Calculated properties

- amorphous 3:1:2 indium-gallium-zinc oxide, Ga atom (bonded to 4 O at 1.81 to 1.88 Å) (the higher in coupling of 2 such), defect-free, quenched sample 7: r2SCAN with semicore states (remark: such values missed their lab check; a learned potential made the glass) nuclear quadrupole coupling constant C_Q of ⁷¹Ga 14.7 MHz
- a-InGaZnO4 (cooling rate 270 K/ps), Ga atom (bonded to 4 O; 3.22 Å from the defect) at an O vacancy holding one H (charge +1; as H on metal; the missing O was bonded to 1 In, 1 Ga and 2 Zn; nearest metals Ga at 1.9 Å, Zn at 2.0 Å, In at 2.1 Å, Zn at 2.6 Å and Ga at 3.5 Å): r2SCAN meta-GGA (remark: such values missed their lab check; a learned potential made the glass; the sign means little, as η is near 1) nuclear quadrupole coupling constant C_Q of ⁷¹Ga -20.2 MHz, ηQ 0.93
- amorphous Ga2O3, Ga atom (bonded to 4 O; 3.99 Å from the defect) at interstitial H (charge +1; as a hydroxyl; nearest metals Ga at 2.3 Å, Ga at 2.4 Å, Ga at 2.4 Å, Ga at 2.8 Å and Ga at 3.0 Å): HSE06 on r2SCAN geometries (remark: such values missed their lab check; a learned potential made the glass) nuclear quadrupole coupling constant C_Q of ⁷¹Ga -17.6 MHz
- amorphous In-Ga-Zn oxide (In:Ga:Zn = 1:4:1), Ga atom (neighbours O at 1.79, 1.83, 1.88 and 1.90 Å; nearest metal Ga at 2.91 Å; 2.97 Å from the defect) at interstitial H (charge +1; as a hydroxyl; nearest metals Ga at 2.4 Å, Ga at 2.6 Å, In at 2.6 Å, Ga at 2.8 Å and Ga at 2.9 Å): r2SCAN meta-GGA (remark: such values missed their lab check; a learned potential made the glass; includes a lasting rearrangement of the glass) nuclear quadrupole coupling constant C_Q of ⁷¹Ga 21.8 MHz, ηQ 0.28
- amorphous 1:3:6 indium-gallium-zinc oxide, Ga atom (bonded to 4 O; to 5 O without the defect; 2.19 Å from the defect) at an O vacancy holding one H (charge +1; as H on metal; the missing O was bonded to 2 In, 1 Ga and 1 Zn; nearest metals In at 1.8 Å, Zn at 2.2 Å, Ga at 2.2 Å, In at 2.5 Å and Zn at 3.4 Å): r2SCAN meta-GGA (remark: such values missed their lab check; a learned potential made the glass; includes a lasting rearrangement of the glass) nuclear quadrupole coupling constant C_Q of ⁷¹Ga 29.5 MHz, ηQ 0.40
- amorphous 4:2:3 indium-gallium-zinc oxide, Ga atom (bonded to 4 O; 3.96 Å from the defect) at interstitial H (charge -1; as H on metal; nearest metals In at 1.9 Å, In at 2.1 Å, In at 3.0 Å, Zn at 3.3 Å and Ga at 3.6 Å): r2SCAN meta-GGA (remark: such values missed their lab check; a learned potential made the glass; usually not the lowest form at this charge) nuclear quadrupole coupling constant C_Q of ⁷¹Ga -14.9 MHz, ηQ 0.69
- amorphous In-Ga-Zn oxide (In:Ga:Zn = 2:2:1), Ga atom (bonded to 4 O at 1.83 to 1.89 Å), defect-free, quenched sample 6: r2SCAN meta-GGA (remark: such values missed their lab check; a learned potential made the glass) nuclear quadrupole coupling constant C_Q of ⁷¹Ga -11.6 MHz, ηQ 0.52
- amorphous 1:3:2 indium-gallium-zinc oxide, Ga atom (bonded to 4 O at 1.78 to 1.88 Å), defect-free, quenched sample 3: LAK on r2SCAN geometries (remark: such values missed their lab check; a learned potential made the glass) nuclear quadrupole coupling constant C_Q of ⁷¹Ga -18.6 MHz
- amorphous In-Ga-Zn oxide (In:Ga:Zn = 4:1:1), Ga atom (bonded to 4 O; to 5 O without the defect; 2.37 Å from the defect) at an O vacancy holding two H (charge +2; as one H on metal and a hydroxyl; the missing O was bonded to 2 In, 1 Ga and 1 Zn; nearest metals In at 1.6 Å, Ga at 2.4 Å, In at 2.5 Å, Zn at 2.8 Å and In at 3.7 Å): r2SCAN meta-GGA (remark: such values missed their lab check; a learned potential made the glass) nuclear quadrupole coupling constant C_Q of ⁷¹Ga -10.9 MHz, ηQ 0.11
- amorphous In-Ga-Zn oxide (In:Ga:Zn = 1:2:1), Ga atom (bonded to 5 O; 3.38 Å from the defect) at interstitial H (charge -1; as a hydroxyl; nearest metals Ga at 2.5 Å, Ga at 2.6 Å, Ga at 2.6 Å, In at 2.7 Å and Ga at 3.4 Å): r2SCAN meta-GGA (remark: such values missed their lab check; a learned potential made the glass; metals trap two of the electrons, and in HSE06 such forms are almost never as stable as charge +1; includes a lasting rearrangement of the glass) nuclear quadrupole coupling constant C_Q of ⁷¹Ga 8.5 MHz, ηQ 0.35
- amorphous 5:1:3 indium-gallium-zinc oxide, Ga atom (bonded to 4 O; 3.66 Å from the defect) at interstitial H (charge +1; as a hydroxyl; nearest metals Zn at 2.3 Å, In at 2.6 Å, In at 2.7 Å, In at 2.7 Å and Zn at 3.0 Å): r2SCAN meta-GGA (remark: such values missed their lab check; a learned potential made the glass) nuclear quadrupole coupling constant C_Q of ⁷¹Ga 21.4 MHz, ηQ 0.73
- amorphous 2:1:1 indium-gallium-zinc oxide, Ga atom (bonded to 5 O; 3.81 Å from the defect) at interstitial H (charge +1; as a hydroxyl; nearest metals In at 2.6 Å, In at 2.7 Å, In at 2.7 Å, Zn at 2.8 Å and Ga at 3.2 Å): HSE06 on r2SCAN geometries (remark: such values missed their lab check; a learned potential made the glass) nuclear quadrupole coupling constant C_Q of ⁷¹Ga 7.1 MHz
- amorphous gallium zinc oxide with an atomic Ga:Zn ratio of 1:5, Ga atom (with a share of the trapped electrons; neighbours O at 1.83, 1.89 and 1.90 Å; nearest metal Zn at 2.60 Å; 1.55 Å from the defect) at an O vacancy (charge 0; the missing O was bonded to 1 Ga and 2 Zn; nearest metals Ga at 1.6 Å, Zn at 1.6 Å, Zn at 1.7 Å, Zn at 3.2 Å and Ga at 3.3 Å): HSE06 on r2SCAN geometries (remark: such values missed their lab check; a learned potential made the glass) nuclear quadrupole coupling constant C_Q of ⁷¹Ga -16.1 MHz, ηQ 0.06
- amorphous indium gallium oxide with an atomic In:Ga ratio of 3:1, Ga atom (with a share of the trapped electrons; neighbours O at 1.84, 1.90 and 1.99 Å; nearest metal In at 2.82 Å; 1.6 Å from the defect) at an O vacancy holding one H (charge -1; as H on metal; the missing O was bonded to 4 In; nearest metals Ga at 1.6 Å, In at 2.2 Å, In at 2.3 Å, In at 2.6 Å and In at 3.7 Å): r2SCAN meta-GGA (remark: such values missed their lab check; a learned potential made the glass; it may ionize in a larger cell; metals trap two of the electrons, and in HSE06 such forms are almost never as stable as charge +1; the sign means little, as η is near 1) nuclear quadrupole coupling constant C_Q of ⁷¹Ga 24.9 MHz, ηQ 0.88
- amorphous gallium zinc oxide with an atomic Ga:Zn ratio of 1:2, Ga atom (with a share of the trapped electrons; neighbours O at 1.88, 1.89 and 1.90 Å; nearest metal Ga at 2.56 Å; 1.6 Å from the defect) at an O vacancy (charge 0; the missing O was bonded to 2 Ga and 1 Zn; nearest metals Ga at 1.6 Å, Ga at 1.6 Å, Zn at 2.9 Å, Zn at 3.4 Å and Zn at 3.4 Å): r2SCAN meta-GGA (remark: such values missed their lab check; a learned potential made the glass; includes a lasting rearrangement of the glass) nuclear quadrupole coupling constant C_Q of ⁷¹Ga -12.9 MHz, ηQ 0.78
- amorphous 5:1:6 indium-gallium-zinc oxide, Ga atom (neighbours O at 1.83, 1.86 and 1.88 Å; H at 1.57 Å; nearest metal In at 3.05 Å; 1.57 Å from the defect) at an O vacancy holding one H (charge -1; as H on metal; the missing O was bonded to 1 In, 1 Ga and 1 Zn; nearest metals In at 1.7 Å, In at 2.0 Å, In at 2.3 Å, Zn at 2.3 Å and Zn at 3.7 Å): HSE06 on r2SCAN geometries (remark: such values missed their lab check; a learned potential made the glass; the structure isn't a minimum in HSE06; metals trap two of the electrons, and in HSE06 such forms are almost never as stable as charge +1) nuclear quadrupole coupling constant C_Q of ⁷¹Ga -17.9 MHz, ηQ 0.53
- amorphous gallium zinc oxide with an atomic Ga:Zn ratio of 1:1, Ga atom (with a share of the trapped electrons; neighbours O at 1.87, 1.94 and 2.11 Å; nearest metal Zn at 2.39 Å; 1.45 Å from the defect) at an O vacancy (charge 0; the missing O was bonded to 1 Ga and 2 Zn; nearest metals Ga at 1.4 Å, Zn at 1.6 Å, Zn at 2.2 Å, Ga at 3.1 Å and Ga at 3.5 Å): LAK on r2SCAN geometries (remark: such values missed their lab check; a learned potential made the glass) nuclear quadrupole coupling constant C_Q of ⁷¹Ga -39.0 MHz, ηQ 0.83